Calculated properties

cubic CsO$_{4}$Cl (001), slab thickness = 8.1 Å by PBE0@PBE → electron affinity 0.71 eV
ordered Zr$_{0.5}$Ti$_{0.5}$O$_{2}$ (100) in I$\bar{4}$m2, no. 119, slab thickness = 7.8 Å by DFT-HSE06 → electron affinity 3.35 eV
ordered Mg$_{0.5}$Zn$_{0.5}$O (11$\bar{2}$0) in P3m1, no. 156, slab thickness = 4.9 Å by HSE06@PBE → electron affinity 3.17 eV
Bi$_{3}$YO$_{4}$Cl$_{4}$, atomically thin sheet by DFT-PBEsol (remark: doubtful) → electron affinity 4.08 eV
alpha-cristobalite-like CO$_{2}$ (001), slab thickness = 4.2 Å by PBE+D4 → electron affinity 3.83 eV
Mo3SeS5, sheet by DFT-HSE06 (remark: doubtful) → electron affinity 3.77 eV
InI in Cmcm, no. 63, atomically thin sheet, layer count 3 by HSE06@PBE → electron affinity 3.04 eV
wurtzite Si$_{0.5}$Ge$_{0.5}$ (10$\bar{1}$0) in P6$_{3}$mc, no. 186, 6.8 Å thick hydrogen-passivated film by SCAN → electron affinity 3.47 eV
ordered InAs$_{0.6}$Sb$_{0.4}$ (100) in I$\bar{4}$m2, no. 119, slab thickness = 8.9 Å by DFT-PBEsol → electron affinity 4.02 eV
In$_{5}$P$_{2}$As$_{2}$Sb (100) in I$\bar{4}$m2, no. 119, slab thickness = 6.4 Å by DFT-PBE → electron affinity 4.44 eV
ordered Ge$_{0.5}$Si$_{0.5}$O$_{2}$ (001) in P2$_{1}$, no. 4, slab thickness = 21.1 Å by DFT (LDA) → electron affinity 5.23 eV
BiSeCl (001) in Pnma, no. 62, slab thickness = 7.8 Å by DFT-PBE → electron affinity 4.26 eV
In2PSb in R3m, (11-20) surface, 8.8 Å film by DFT-PBEsol → electron affinity 3.95 eV
alpha-SnO in P4/nmm, no. 129, atomically thin sheet, layer count 3 by r²SCAN+D3(BJ) → electron affinity 3.74 eV; vs measured: SnO (P4/nmm): electron affinity = 3.8 eV (printed film about 4 nm thick, UPS)
InSb, (110) thin film, thickness ≈ 9 Å, As substituted for the outermost Sb by DFT-PBEsol → electron affinity 4.09 eV
alpha-Ga2O3 in R-3c, (0001) surface, 4.5 Å film by revTPSS → electron affinity 3.78 eV; vs measured: Ga2O3 (C2/m): electron affinity = 4 eV
AuRbI$_{3}$ (100) in C2/m, no. 12, slab thickness = 11.7 Å by DFT-PBEsol → electron affinity 4.38 eV
ZrHfO4 in I-4m2, (100) surface, 4.0 Å film by DFT-PBEsol → electron affinity 2.97 eV
Si (111), 9.4 Å thick hydrogen-passivated film by SCAN → electron affinity 3.64 eV
B$_{3}$As$_{2}$Sb (11$\bar{2}$0) in P3m1, no. 156, slab thickness = 3.5 Å by DFT-r2SCAN → electron affinity 4.06 eV
ordered Cd$_{0.5}$Zn$_{0.5}$S (11$\bar{2}$0) in R3m, no. 160, slab thickness = 7.9 Å by DFT-PBEsol → electron affinity 4.06 eV
chalcopyrite InAgSe$_{2}$ (110), slab thickness = 4.4 Å by DFT-PBE → electron affinity 4.07 eV
chalcopyrite SnBeAs$_{2}$ (110), slab thickness = 11.9 Å by DFT-r2SCAN → electron affinity 4.54 eV
Cd4HgTe5 in I-4, (100) surface, 5.1 Å film by PBE0@PBE → electron affinity 3.13 eV